Calculated properties

## Ge–Ge bond rupture on H₂O attack in aqueous medium (germanium represented by the cluster GeH(GeH3)F–GeH3), associative reaction in pure water with 3 more waters included explicitly
B3LYP-D4/C-PCM results
remark: this method missed its lab check; ωB97M-V's barriers for Ge and SiGe are far above those from measured etch rates
ΔG(lower → upper point) at T = 25 °C using the barrier-determining pair from ωB97M-V: 151.5 kJ/mol

## the aqueous cleavage of the Ga-P bond of Ga(OH)2(H2O)-PH2 (a cluster model of GaP) by HF, 6 further explicit waters, etchant at 1 mol/L, a path on which the metal first binds the new group
B3LYP-D4/C-PCM results
remark: this method missed its lab check; the metal has fewer neighbors than in many solids, so may react far more easily than its film; the metal may hold too few waters; ωB97M-V's barriers on metals are below measured ones
ΔG(lower → upper point) at T = 25 °C using the barrier-determining pair from ωB97M-V: 63.5 kJ/mol

## the aqueous cleavage of the Si-N bond of Si(NH2)3-NHSiH3 (a cluster model of silicon nitride) by HF with H3O⁺, 3 further explicit waters, etchant at 1 mol/L, its parts already together, associative path
B3LYP-D4/C-PCM results
remark: this method missed its lab check; probably overstates the barrier, as another protonated group would leave first; another path, with a much lower barrier, may be taken instead; ωB97M-V's Si-N barriers are far below those from measured etch rates
ΔG(lower → upper point) at T = 25 °C using the barrier-determining pair from ωB97M-V: 52.8 kJ/mol

## the aqueous oxidation of the Si-Si bond of Si(OH)-Si across the dimer of a nine-atom cage cut from Si(100) and capped with H (a cluster model of silicon) by peracetic acid, 3 further explicit waters, etchant at 1 mol/L, multistep oxidation
B3LYP-D4/C-PCM results
remark: this method missed its lab check
ΔG(lower → upper point) at T = 25 °C using the barrier-determining pair from ωB97M-V: 72.9 kJ/mol

## the aqueous cleavage of the Si-O bond of Si(OSi(OH)3)(OH)2-OSi(OH)3 (a cluster model of SiO2) by H3PO4, 3 further explicit waters, etchant at 1 mol/L, associative path
B3LYP-D4/C-PCM results
remark: this method missed its lab check
ΔG(lower → upper point) at T = 25 °C using the barrier-determining pair from ωB97M-V: 52.8 kJ/mol

## aqueous cleavage of the Si-N bond of Si(OH)3-N(SiH3)2 (a cluster model of silicon nitride) by HO2⁻ (keeping its O-O bond), explicit solvation by 3 further H2O, 1 mol dm⁻³ etchant, by an associative mechanism
B3LYP-D4/C-PCM results
remark: this method missed its lab check; ωB97M-V's Si-N barriers are far below those from measured etch rates
ΔG(lower → upper point) at T = 25 °C using the barrier-determining pair from ωB97M-V: 80.6 kJ/mol

## the aqueous oxidation of the Si-Si bond of SiH2(OH)-Si(GeH3)3 (a cluster model of SiGe) by H2O2, 3 further explicit waters, etchant at 1 mol/L, multistep oxidation
B3LYP-D4/C-PCM results
remark: this method missed its lab check
ΔG(lower → upper point) at T = 25 °C using the barrier-determining pair from ωB97M-V: 86.5 kJ/mol

## the aqueous cleavage of the Si-N bond of Si(NHSiH3)2(NH2)-NHSiH3 (a cluster model of silicon nitride) by HF, 3 further explicit waters, etchant at 1 mol/L, associative path
B3LYP-D4/C-PCM results
remark: this method missed its lab check; probably overstates the barrier, as another protonated group would leave first; ωB97M-V's Si-N barriers are far below those from measured etch rates
ΔG(lower → upper point) at T = 25 °C using the barrier-determining pair from ωB97M-V: 60.6 kJ/mol

## wet-etch reaction in which liquid water breaks the Si-Si bond of silicon modeled as a SiH2F-SiH3 cluster, associative reaction in pure water with 3 more waters included explicitly
B3LYP-D4/C-PCM results
remark: this method missed its lab check; the vibrations don't confirm a saddle
ΔG(lower → upper point) at T = 25 °C using the barrier-determining pair from ωB97M-V: 106.2 kJ/mol

## aqueous cleavage of the Zn-O bond of Zn(OH)(H2O)2-OZn(OH)(H2O)2 (a cluster model of an oxide of In, Ga, Zn or Sn, such as IGZO or ITO) by HF with H3O⁺, 1 M pre-complexed etchant, +3 explicit H2O, new metal-ligand bond forms first
B3LYP-D4/C-PCM results
remark: this method missed its lab check; the metal has fewer neighbors than in many solids, so may react far more easily than its film; the metal may hold too few waters; ωB97M-V's barriers on metals are below measured ones; forms with a further bridge, which can be much lower, were left out
ΔG(lower → upper point) at T = 25 °C using the barrier-determining pair from ωB97M-V: 31.0 kJ/mol

## cleavage of the Si–O bond by HF in water for the Si(OSiH3)(OH)2-OSiH3 cluster model of SiO2, explicit solvation by 2 further H2O, 1 mol dm⁻³ etchant, by an associative mechanism
B3LYP-D4/C-PCM results
remark: this method missed its lab check
ΔG(lower → upper point) at T = 25 °C using the barrier-determining pair from ωB97M-V: 77.3 kJ/mol

## aqueous cleavage of the Zn-O bond of Zn(OH)(H2O)2-OSn(OH)3 (a cluster model of an oxide of In, Ga, Zn or Sn, such as IGZO or ITO) by HF with H3O⁺, 1 M pre-complexed etchant, +3 explicit H2O, new metal-ligand bond forms first
B3LYP-D4/C-PCM results
remark: this method missed its lab check; the metal has fewer neighbors than in many solids, so may react far more easily than its film; the metal may hold too few waters; ωB97M-V's barriers on metals are below measured ones; forms with a further bridge, which can be much lower, were left out
ΔG(lower → upper point) at T = 25 °C using the barrier-determining pair from ωB97M-V: 15.7 kJ/mol

## F⁻-induced Si–N bond scission in the SiCN model cluster Si(NH2)3-N(CH3)SiH3 in water, explicit solvation by 3 further H2O, 1 mol dm⁻³ etchant, by an associative mechanism
B3LYP-D4/C-PCM results
remark: this method missed its lab check; ωB97M-V's Si-N barriers are far below those from measured etch rates
ΔG(lower → upper point) at T = 25 °C using the barrier-determining pair from ωB97M-V: 93.1 kJ/mol

## Si–O bond cleavage in SiF3-OSiH3 (a cluster model of SiO2) by HF2⁻ in aqueous solution, explicit solvation by 3 further H2O, 1 mol dm⁻³ etchant, by an associative mechanism
B3LYP-D4/C-PCM results
remark: this method missed its lab check; rough, as its top isn't a saddle
ΔG(lower → upper point) at T = 25 °C using the barrier-determining pair from ωB97M-V: 25.0 kJ/mol

## Si–O bond cleavage in Si(OH)3-OSi(OH)3 (a cluster model of SiO2) by OH⁻ in aqueous solution, explicit solvation by 3 further H2O, 1 mol dm⁻³ etchant, by an associative mechanism
B3LYP-D4/C-PCM results
remark: this method missed its lab check
ΔG(lower → upper point) at T = 25 °C using the barrier-determining pair from ωB97M-V: 66.9 kJ/mol

## aqueous oxidation of the Si-Si bond of Si(OH)3-SiH2BH3⁻ (a cluster model of boron-doped silicon) by H2O2, 3 additional explicit water molecules, 1 M etchant, stepwise oxidation
B3LYP-D4/C-PCM results
remark: this method missed its lab check; a lower path may exist
ΔG(lower → upper point) at T = 25 °C using the barrier-determining pair from ωB97M-V: 111.0 kJ/mol

## aqueous cleavage of the B-O bond of B(OH)2-OSi(OH)3 (a cluster model of borosilicate glass) by H2O2 (keeping its O-O bond), explicit solvation by 3 further H2O, 1 mol dm⁻³ etchant, by an associative mechanism
B3LYP-D4/C-PCM results
remark: this method missed its lab check
ΔG(lower → upper point) at T = 25 °C using the barrier-determining pair from ωB97M-V: 47.9 kJ/mol

## the aqueous cleavage of the Si-Si bond of SiH(SiH3)2-SiH3 (a cluster model of silicon) by NH2O⁻, 3 further explicit waters, etchant at 1 mol/L, associative path
B3LYP-D4/C-PCM results
remark: this method missed its lab check
ΔG(lower → upper point) at T = 25 °C using the barrier-determining pair from ωB97M-V: 87.7 kJ/mol

## cleavage of the Si–N bond by HF in water for the Si(NH2)3-NHCH3 cluster model of SiCN, explicit solvation by 3 further H2O, 1 mol dm⁻³ etchant, by an associative mechanism
B3LYP-D4/C-PCM results
remark: this method missed its lab check; ωB97M-V's Si-N barriers are far below those from measured etch rates
ΔG(lower → upper point) at T = 25 °C using the barrier-determining pair from ωB97M-V: 19.1 kJ/mol

## aqueous oxidation of the Si-Si bond of Si(SiH3)(OH)2-SiH3 (a cluster model of silicon) by H2O2 with H3O⁺, +3 explicit H2O, [preassociated etchant] = 1 M, stepwise oxidation
B3LYP-D4/C-PCM results
remark: this method missed its lab check
ΔG(lower → upper point) at T = 25 °C using the barrier-determining pair from ωB97M-V: 79.3 kJ/mol

## oxidation of the Si–H bond in the silicon cluster model Si(SiH3)3–H by aqueous H2SO5, 3 additional explicit water molecules, 1 M preassociated etchant, single-step oxidation
B3LYP-D4/C-PCM results
remark: this method missed its lab check; B3LYP-D4 and ωB97M-V disagree, so the saddle may be misplaced
ΔG(lower → upper point) at T = 25 °C using the barrier-determining pair from ωB97M-V: 99.7 kJ/mol

## H2PO4⁻-mediated Si–N bond breaking in the Si(OH)3-NHSiH3 cluster model of silicon nitride in water, explicit solvation by 3 further H2O, 1 mol dm⁻³ etchant, by an associative mechanism
B3LYP-D4/C-PCM results
remark: this method missed its lab check; ωB97M-V's Si-N barriers are far below those from measured etch rates
ΔG(lower → upper point) at T = 25 °C using the barrier-determining pair from ωB97M-V: 57.5 kJ/mol

## aqueous cleavage of the Si-C bond of Si(OH)2-CH2 in the ring Si(OH)2CH2(SiH2CH2)2 (a cluster model of SiC or SiCO) by F⁻, explicit solvation by 3 further H2O, 1 mol dm⁻³ etchant, by an associative mechanism
B3LYP-D4/C-PCM results
remark: this method missed its lab check
ΔG(lower → upper point) at T = 25 °C using the barrier-determining pair from ωB97M-V: 165.8 kJ/mol

## the aqueous oxidation of the Si-H bond of Si(GeH3)3-H (a cluster model of SiGe) by peracetic acid, 3 further explicit waters, etchant at 1 mol/L, one-step oxidation
B3LYP-D4/C-PCM results
remark: this method missed its lab check; B3LYP-D4 and ωB97M-V disagree, so the saddle may be misplaced
ΔG(lower → upper point) at T = 25 °C using the barrier-determining pair from ωB97M-V: 99.2 kJ/mol

## F⁻-induced Ti–O bond scission in the TiO2 model cluster TiF3-OTi(OH)3 in water, microsolvated by 3 extra waters, 1 mol/L etchant, metal binds the entering ligand first
B3LYP-D4/C-PCM results
remark: this method missed its lab check; the metal has fewer neighbors than in many solids, so may react far more easily than its film; the metal may hold too few waters; ωB97M-V's barriers on metals are below measured ones; forms with a further bridge, which can be much lower, were left out
ΔG(lower → upper point) at T = 25 °C using the barrier-determining pair from ωB97M-V: 45.7 kJ/mol

## cleavage of the Ga–O bond by HF in water for the GaF2(H2O)-OGa(OH)2(H2O) cluster model of Ga2O3, microsolvated by 3 extra waters, 1 mol/L etchant, metal binds the entering ligand first
B3LYP-D4/C-PCM results
remark: this method missed its lab check; the metal has fewer neighbors than in many solids, so may react far more easily than its film; the metal may hold too few waters; ωB97M-V's barriers on metals are below measured ones; forms with a further bridge, which can be much lower, were left out
ΔG(lower → upper point) at T = 25 °C using the barrier-determining pair from ωB97M-V: 25.9 kJ/mol

## reaction in which HF2⁻, accompanied by NH4⁺, splits the Si–N bond of the silicon nitride model fragment SiF3-N(SiH3)2 in an aqueous medium, associative mechanism, 3 additional explicit waters, preformed etchant complex at 1 mol/L
B3LYP-D4/C-PCM results
remark: this method missed its lab check; rough, as its top isn't a saddle; ωB97M-V's Si-N barriers are far below those from measured etch rates
ΔG(lower → upper point) at T = 25 °C using the barrier-determining pair from ωB97M-V: 30.3 kJ/mol

## wet chemical oxidation of the Si-Sn bond in SiGeSn (cluster model SiH2(OH)-SnH3) by aqueous H2O2, 3 additional explicit water molecules, 1 M etchant, stepwise oxidation
B3LYP-D4/C-PCM results
remark: this method missed its lab check; a lower path may exist
ΔG(lower → upper point) at T = 25 °C using the barrier-determining pair from ωB97M-V: 71.5 kJ/mol

## the aqueous cleavage of the Si-O bond of Si(OSiH3)2(OH)-OSiH3 (a cluster model of SiO2) by F⁻ with NH4⁺, 3 further explicit waters, etchant at 1 mol/L, its parts already together, associative path
B3LYP-D4/C-PCM results
remark: this method missed its lab check
ΔG(lower → upper point) at T = 25 °C using the barrier-determining pair from ωB97M-V: 77.2 kJ/mol

## water attack on SiH(SiH3)2-H (a cluster analogue of silicon) with Si–H bond rupture in aqueous media, 1 further explicit water, in pure water, direct path with no adduct
B3LYP-D4/C-PCM results
remark: this method missed its lab check
ΔG(lower → upper point) at T = 25 °C using the barrier-determining pair from ωB97M-V: 176.2 kJ/mol

## Si–H bond cleavage in the silicon cluster model SiH(SiH3)2-H by OH⁻ in aqueous solution, 1 further explicit water, etchant at 1 mol/L, associative path
B3LYP-D4/C-PCM results
remark: this method missed its lab check; with so few waters the separated reactants lie too high, so the etchant seems too reactive
ΔG(lower → upper point) at T = 25 °C using the barrier-determining pair from ωB97M-V: 61.5 kJ/mol

## Si–N bond cleavage by F⁻ in the silicon nitride cluster model Si(OH)3-NH2 in aqueous solution, explicit solvation by 3 further H2O, 1 mol dm⁻³ etchant, by an associative mechanism
B3LYP-D4/C-PCM results
remark: this method missed its lab check; ωB97M-V's Si-N barriers are far below those from measured etch rates
ΔG(lower → upper point) at T = 25 °C using the barrier-determining pair from ωB97M-V: 54.5 kJ/mol